DFT results

SCC-DFTB (tight binding) run on metallic silver in R-3m, no. 166, +3% [1-100] uniaxial strain finished: density of states within about 0.2 eV of the Fermi energy = 0.347 states/eV per atom, average vF = 11.12 10⁵ m/s, strain-induced change in total energy = 2.869 meV per atom, axial stress under uniaxial loading (tensile positive) = 1.281 GPa